## O/TiN(100) at a coverage of 5.6 atoms/nm² on the initially bare surface, recoil ejection of TiO2 from the surface, kick along the outward normal to the group TiO2 as a whole with ligands that it shared with its neighbours, which has 2 Ti-N and 2 O-Ti bonds to the surface and whose Ti lies 1.04 Å below the highest atom, 0.71 nm² cell at 0 K, one trajectory after a recoil of 16.89 eV
r2SCAN molecular dynamics results
magnetisation integrated within the TiO2 group's atomic spheres at t = 92.36 fs: 0.55 μ_B
magnetisation integrated within the TiO2 group's atomic spheres at t = 117.52 fs: 0.10 μ_B

## bond scission of adsorbed CHC that gives C2* and H* on rhodium (100)
harmonic transition-state theory on rev-vdW-DF2 results
remark: this method missed its lab check on barriers
200 °C forward rate constant, log10(k/s⁻¹): -1.5
300 °C forward rate constant, log10(k/s⁻¹): 1.1
400 °C forward rate constant, log10(k/s⁻¹): 2.9
base-10 logarithm of the per-site reverse rate constant in s⁻¹ at 300 °C and unit coverages: 6.9

## SiO2(101) (α-cristobalite, 4.9 single silanols/nm²), reaction O-Sn(OMe)3* + NH3 → O-Sn(NH2)(OMe)2* + MeOH (co-reactant's ligand exchange; following O-H* + Sn(OMe)4 → O-Sn(OMe)3* + MeOH; the grafted Sn is bonded to one O and one OH of the surface), 1.63 nm² cell
r2SCAN+rVV10 results
length of the new tin–nitrogen bond in the reaction product: 2.01 Å
length of the new hydrogen–oxygen bond in the reaction product: 0.99 Å

## reaction Zr(N(CH3)2)4* → Zr(CH3NCH2)(N(CH3)2)3* + H* on Al-terminated D023-ZrAl3(110)
RPBE//rev-vdW-DF2 results
remark: the barrier may be too low, as DFT didn't follow the whole path
E_a from the adsorbed reactant: 0.92 eV
saddle-point energy with respect to the gaseous reactant: 0.75 eV

## trigonal Ta2N in P-31m, interstitial He (He_i), another low site, He next to 4 Ta and 3 N, 1.44 Å from the nearest ideal Ta site
r2SCAN results
minimum He-Ta distance: 1.85 Å
minimum He-N distance: 2.23 Å

## cubic CoSi2 in Fm-3m, F_i migration
PBEsol + harmonic transition-state theory on rescaled r2SCAN geometries and vibrations results
remark: not checked against measurements; reaching this path from the most stable site may cost more
common logarithm of the diffusion constant in m² s⁻¹ at 100 °C: -26.8
common logarithm of the diffusion constant in m² s⁻¹ at 400 °C: -18.2
common logarithm of the diffusion constant in m² s⁻¹ at 800 °C: -14.2
diffusion activation energy Q (from the slope of the Arrhenius plot at 400 °C): 1.43 eV
log₁₀ of the diffusivity prefactor in m²/s at 400 °C: -7.4

## Ni3Si in Pm-3m, S migration by the interstitial mechanism, under 1 bar of S2, as if the solution stayed dilute and no compound formed
r2SCAN+rVV10 + harmonic transition-state theory on rescaled r2SCAN geometries and vibrations results
remark: not checked against measurements; the small cell strains the interstitial, raising its energy; the small cell strains the saddle, raising its energy; one hop wasn't confirmed by a DFT saddle, so a barrier may be higher
log10 P (permeability in atoms/m/s, T = 100 °C): -37.2
log10 P (permeability in atoms/m/s, T = 400 °C): -12.8
log10 P (permeability in atoms/m/s, T = 800 °C): -1.5

## CH2CHCH2-precovered Ru(0001) (2.9 CH2CHCH2 per nm²) with adsorbed CH3CH2OH, 1.02 nm² cell
r2SCAN+rVV10//rev-vdW-DF2 results
remark: the same calculation in rev-vdW-DF2 missed its lab check on clean surfaces
adsorption energy (negative values indicate binding): -0.76 eV